DFT results

AlBNP (R3m), neutral B monovacancy, 64 atoms/cell | r2SCAN+D3(BJ) | displacement d_max of the most displaced host atom: 0.240 angstrom
Mg₃Y₃RhPd₂ (P31m), neutral interstitial Mg, 27 atoms/cell | r2SCAN | displacement d_max of the most displaced host atom: 0.680 angstrom
ZnGa₃Al₁₂ (P4/mmm), neutral N interstitial, 32 atoms/cell | r2SCAN | displacement d_max of the most displaced host atom: 0.484 angstrom
GeSi₇ (C2/m), neutral interstitial Si, 48 atoms/cell | PBEsol | displacement d_max of the most displaced host atom: 0.222 angstrom
CdZn₇Se₂Te₆ (Pmm2), neutral Cu interstitial, 32 atoms/cell | r2SCAN | displacement d_max of the most displaced host atom: 0.238 angstrom
NbMoSeTe₃ (P3m1), neutral F interstitial, 24 atoms/cell | r2SCAN+rVV10 | displacement d_max of the most displaced host atom: 0.103 angstrom
CoNi2InSb (P-6m2), neutral In interstitial, 30-atom cell | r2SCAN | displacement d_max of the most displaced host atom: 2.578 angstrom
Y₃Rh₂ (R3̄), neutral H interstitial, 30 atoms/cell | r2SCAN | displacement d_max of the most displaced host atom: 0.083 angstrom
hcp Cd (P63/mmc), neutral H interstitial, 36-atom cell | r2SCAN | displacement d_max of the most displaced host atom: 0.241 angstrom
CaMgCu (P31m), neutral interstitial Ca, 27 atoms/cell | r2SCAN (remark: doubtful: a label or description may not fit the structure that was computed) | displacement d_max of the most displaced host atom: 3.874 angstrom
Ca₈N₄Se (I4̄m2), neutral interstitial Se, 26 atoms/cell | r2SCAN | displacement d_max of the most displaced host atom: 2.446 angstrom
CoAl11 (P-3m1), neutral B interstitial, 48-atom cell | PBEsol | displacement d_max of the most displaced host atom: 0.137 angstrom
Ti₃WMo₂B₄ (Amm2), neutral N interstitial, 30 atoms/cell | r2SCAN | displacement d_max of the most displaced host atom: 0.267 angstrom
Fe₃Pt₄Ni₅ (P4̄m2), neutral C interstitial, 48 atoms/cell | r2SCAN | displacement d_max of the most displaced host atom: 0.136 angstrom
PtPdSn₄ (P4/mmm), neutral interstitial Pd, 24 atoms/cell | r2SCAN | displacement d_max of the most displaced host atom: 0.057 angstrom
Sr2SnS3Se (Ama2), neutral Se vacancy, 28-atom cell | HSE06 | displacement d_max of the most displaced host atom: 0.405 angstrom
ScIn6GaN8 (C2/m), neutral Ga-on-In antisite (site 2 of 3), 32-atom cell | r2SCAN (remark: doubtful: the cells may differ in a second way, such as a distortion that only some of them made, so their differences needn't come from the stated change) | displacement d_max of the most displaced host atom: 0.307 angstrom
Co2HfCSi (Cmcm), neutral Hf-on-Co antisite, 30-atom cell | r2SCAN | displacement d_max of the most displaced host atom: 0.274 angstrom
V₅Ga₃ (I4̄m2), neutral H interstitial, 32 atoms/cell | r2SCAN | displacement d_max of the most displaced host atom: 0.114 angstrom
Ca₂NiAgC (P4/mmm), neutral Ca monovacancy, 30 atoms/cell | r2SCAN | displacement d_max of the most displaced host atom: 0.926 angstrom
InGa₅Al₂N₈ (P4̄m2), neutral interstitial Al, 32 atoms/cell | r2SCAN | displacement d_max of the most displaced host atom: 0.685 angstrom
IrAu₂Zn₅ (C2/m), neutral B interstitial, 32 atoms/cell | r2SCAN | displacement d_max of the most displaced host atom: 0.366 angstrom
Hf₂CrSi₂ (P4/mbm), neutral O interstitial, 30 atoms/cell | PBEsol | displacement d_max of the most displaced host atom: 0.088 angstrom
TlCrC2O6 (R-3), neutral Cr interstitial, 30-atom cell | r2SCAN | displacement d_max of the most displaced host atom: 0.911 angstrom
Zr3NbS8 (R-3m), neutral S interstitial, 24-atom cell | rVV10 | displacement d_max of the most displaced host atom: 0.811 angstrom
Mg3Cd5S6Se2 (Cm), neutral Mg interstitial, 32-atom cell | r2SCAN | displacement d_max of the most displaced host atom: 1.765 angstrom
Y₂ZnMnO₆ (C2/m), neutral interstitial O, 40 atoms/cell | r2SCAN | displacement d_max of the most displaced host atom: 0.241 angstrom
Ga₃NPAs (P3m1), neutral interstitial As, 36 atoms/cell | r2SCAN | displacement d_max of the most displaced host atom: 1.521 angstrom
Ca₈PdAu₅ (I4̄), neutral interstitial Ca, 28 atoms/cell | r2SCAN | displacement d_max of the most displaced host atom: 1.858 angstrom
V₂ReMoS₈ (Pmm2), neutral O interstitial, 24 atoms/cell | r2SCAN+rVV10 | displacement d_max of the most displaced host atom: 0.628 angstrom
La3AgN (Cmcm), neutral La vacancy (14-fold site), 30-atom cell | PBEsol | displacement d_max of the most displaced host atom: 0.406 angstrom
MoZn₃ (Pm3̄m), neutral C interstitial, 32 atoms/cell | r2SCAN | displacement d_max of the most displaced host atom: 0.151 angstrom